Simulation summary

Nowotny–Juza LiZnP by TASK -> calculated Eg 2.09 eV [lab value: band gap = 2.04 eV (direct)]
tetragonal Ag1 Be1 Li1 S2 (space group I-4m2) by SevenNet-0 (machine-learned potential) -> lowest optical phonon frequency at Γ (imaginary shown as negative) -76.44 cm^-1
TlGaTi2S6 (space group Pmm2) by DFT-PBEsol -> lattice parameter a 4.784 Å, unit cell dimension b 9.418 Å, c 5.049 Å, theoretical density 4.104 g/cm3, average nearest-neighbor distance ⟨dNN⟩ 2.330 Å, minimum first-shell coordination distance d_min of Ti 2.128 Å
monoclinic ordered WS0.75Se1.25 (space group Cm) by DFT (LDA) (remark: doubtful) -> effective mass of electrons 0.47 m0